Simulation summary

monoclinic Na₄GaI₅ in C2/m, (1 0 0)-oriented surface, thickness t = 6.6 Å | DFT (LDA) | IP: 4.96 eV
trigonal Zr₂Pd₄ZnAl in P3̄m1, (101̄0)-oriented surface, thickness t = 7.4 Å | DFT (LDA) | calculated electronic band gap: 0.00 eV
monoclinic Ba₄TeSe₃S₄ in Cm | r2SCAN+D3(BJ) | average volume per atom: 31.1 Å3/atom
tetragonal Pd₉CuBi₂ in P4/mmm, neutral He interstitial, calculated in a cell of 24 atoms | DFT (r2SCAN) | density of states N(E) averaged over approximately E_F ± 0.4 eV: 0.528 states/eV per atom